DFT results

- HgCdC4N4S4 (I-4), -1.5% uniaxial strain along [100]: DFT (PBEsol) (remark: doubtful: the cell isn't fully relaxed) static dielectric constant κ 5.8
- ZnMgBa₆O₈ (R32, #155): DFT (r2SCAN) static dielectric constant κ 25.7
- CsHF (C2/m), -1.5% uniaxial strain along [100]: DFT (PBEsol) static dielectric constant κ 6.5
- Bi₂Ca₄O (I4/mmm, #139): r2SCAN+D3(BJ)-ATM static dielectric constant κ 25.7
- lutetium oxide (Pbcn, #60): DFT (r2SCAN) static dielectric constant κ 17.5 [measured: Lu2O3 (Ia-3): static permittivity = 12.9 (293 K, at 0.5 to 1.5 MHz)]
- rhombohedral lanthanum aluminate (R3̄c, #167): r2SCAN+D3(BJ) static dielectric constant κ 25.9 [measured: static permittivity = 24 (single crystal, 300 K, at 10 GHz)]
- YInS2 (R-3m): DFT (PBEsol) static dielectric constant κ 33.0
- CsKSn2O3 (C2): DFT (r2SCAN) static dielectric constant κ 9.3
- Mg₂SeTe (I4̄2d, #122), +2.4% biaxial strain parallel to (001): DFT (PBEsol) static dielectric constant κ 7.9
- chalcopyrite SnMgP₂, +3.6% uniaxial deformation along [110], cell otherwise fixed: DFT (r2SCAN) static dielectric constant κ 11.0
- Ag₂BeSiS₄ (I4̄2m, #121): DFT (PBEsol) static dielectric constant κ 9.1
- MgCaAsO₄F (C2/c, #15): DFT (r2SCAN) static dielectric constant κ 10.3
- MgO2 (Immm): DFT (PBEsol) static dielectric constant κ 10.8
- Zn₃MgO₄ (P4̄m2, #115): DFT (PBEsol) (remark: doubtful) static dielectric constant κ 8.9
- Ga₂SiTe (I4̄2d, #122), -2% [001] uniaxial strain: DFT (r2SCAN) (remark: doubtful) static dielectric constant κ 14.6
- sodium azide (I4/mcm, #140): DFT (r2SCAN) static dielectric constant κ 7.1 [measured: NaN3 (R-3m): static permittivity = 6.4]
- lutetium niobate (C2/m, #12): DFT (r2SCAN) static dielectric constant κ 43.3 [measured: LuNbO4 (C2/c): static permittivity = 17.4 (ceramic, microwave frequency (GHz))]
- AuLaS₂ (C2/m, #12): DFT (r2SCAN) static dielectric constant κ 12.5
- tetragonal lanthanum vanadate (I4₁/amd, #141), at a pressure of 1.5 GPa: DFT (PBEsol) static dielectric constant κ 12.1
- Al5P3As2 (C2): DFT (r2SCAN) static dielectric constant κ 9.8
- barium indate (Ima2, #46), -1.2% [100] uniaxial strain: DFT (r2SCAN) static dielectric constant κ 14.0
- LaCoH6 (R-3m): DFT (r2SCAN) static dielectric constant κ 25.3
- Zn₅CdSTe₄Se (Cm, #8): DFT (PBEsol) (remark: doubtful) static dielectric constant κ 11.2
- In₂Sc₃La₂N₇ (R3m, #160), in the Y₂Sc₃In₂N₇ lattice: DFT (r2SCAN) (remark: doubtful) static dielectric constant κ 58.3